Q: What does r2SCAN+rVV10 give for the reaction B-N + NH3 → B-NH2 + H-N of one molecule with one B-N bond in amorphous SiBCN with 8% H (modelled as Si28B24N54C8H10) (at one 1.45 Å bond picked as typical, with the attacked B bonded to 2 N and 1 C, and the leaving N to 1 B and 2 Si at angles of 104° and 116° to the bond, in the product) (remark: the glass is a bond-switching model; other bonds change too; the attacked bond doesn't fully break)?
A: The internuclear distance r between the attacked boron and the leaving nitrogen is 1.61 Å, the B–N distance (attacked atom to the molecule's N) is 1.61 Å, the separation of the migrating hydrogen from the molecule-derived nitrogen is 3.33 Å and the d(N_leaving–H_transferred) is 1.03 Å.

Task: estimate the r2SCAN+rVV10 result for the reaction B-N + NH3 → B-NH2 + H-N of one molecule with one B-N bond in amorphous sp²-bonded BN (at one 1.51 Å bond picked for a low transition state and for a low product, with the attacked B bonded to 3 N, and the leaving N to 3 B at angles of 105° and 135° to the bond, with the molecule beside it, before it reacts) (remark: the glass is a bond-switching model; the molecule is no longer intact at the start).
Answer: internuclear distance r between the attacked boron and the leaving nitrogen 3.06 Å, B–N distance (attacked atom to the molecule's N) 1.52 Å, separation of the migrating hydrogen from the molecule-derived nitrogen 1.03 Å and d(N_leaving–H_transferred) 3.70 Å